First-principles data

- monoclinic GaIn₃Te₂Se₂ (Cm, no. 8), 2D slab, thickness of 2 layers: PBE+D3 (remark: doubtful) VBM depth below vacuum 5.29 eV
- monoclinic Al₂GaInN₄(010) surface (Cm, no. 8), d_slab = 6.5 Å: DFT-LDA VBM depth below vacuum 5.87 eV
- zinc-blende BSb(110) surface, d_slab = 7.4 Å: HSE03 VBM depth below vacuum 5.08 eV
- orthorhombic HfSiO₄(010) surface (Cmmm, no. 65), d_slab = 13.0 Å: r2SCAN+D3(BJ)-ATM VBM depth below vacuum 7.49 eV
- Ga4AsSb3 (Cm), (010) surface, 4.3 Å film: r²SCAN VBM depth below vacuum 5.12 eV
- monoclinic PtSnS₄ (C2/m, no. 12), 2D slab, number of layers: 1: PBE+D3(BJ) VBM depth below vacuum 6.26 eV
- chalcopyrite BeSiAs₂(110) surface (I4̄2d, no. 122), d_slab = 7.5 Å: GGA-PBEsol VBM depth below vacuum 5.20 eV
- α-quartz GeO₂(101̄1) surface, d_slab = 10.5 Å: GGA-PBE VBM depth below vacuum 7.59 eV
- rhombohedral Zn₄HgS₅(112̄0) surface (R3m, no. 160), d_slab = 5.8 Å: GGA-PBEsol VBM depth below vacuum 5.92 eV
- monoclinic Ge₅SiAsP₅ (Cm, no. 8), 2D slab, thickness of 2 layers: PBE+D3(BJ) (remark: doubtful) VBM depth below vacuum 5.09 eV
- rhombohedral AlInO₃(112̄0) surface (R3m, no. 160), d_slab = 9.8 Å: GGA-PBE VBM depth below vacuum 5.74 eV
- InAl3N4 (P3m1), (11-20) surface, 8.0 Å film: r²SCAN VBM depth below vacuum 5.43 eV
- CsCl, thin film exposing the (110) face, thickness: approx. 14 Å: PBE0+D3(BJ)-ATM VBM depth below vacuum 6.70 eV
- monoclinic Te₈S(100) surface (C2, no. 5), d_slab = 11.0 Å: HSE06@PBE (remark: doubtful: the k-points may have missed a band edge, or a crossing of bands) VBM depth below vacuum 5.01 eV
- zinc-blende CdS(110) surface, d_slab = 12.6 Å: rSCAN VBM depth below vacuum 6.33 eV [experiment: CdS (phase not stated): ionisation energy = 6.7 eV (single crystal, (110) face, 1x1 surface)]
- MoWS₄, 2D slab: HSE VBM depth below vacuum 6.38 eV
- Hg3Zn2Se2Te3 (R3m), (11-20) surface, 6.7 Å film: DFT-LDA VBM depth below vacuum 5.40 eV
- zinc-blende BP(110) surface, d_slab = 9.6 Å: PBEsol+D3 VBM depth below vacuum 5.57 eV
- orthorhombic Ta₂O₅(010) surface (Pmmn, no. 59), d_slab = 19.7 Å: LAK VBM depth below vacuum 5.92 eV
- Ba2YNbO6 (Fm-3m), (110) surface, 6.0 Å film: HSE06@PBE VBM depth below vacuum 6.15 eV
- monoclinic AlNO₄(100) surface (P2₁, no. 4), d_slab = 11.6 Å: GGA-PBEsol VBM depth below vacuum 6.78 eV
- MnCdCl₄, 2D slab: HSE VBM depth below vacuum 7.82 eV
- orthorhombic PdS₂ (Pbca, no. 61), 2D slab, number of layers: 1: rVV10 VBM depth below vacuum 5.72 eV
- ZrSe₂, 2D slab: PBE+rVV10L VBM depth below vacuum 6.30 eV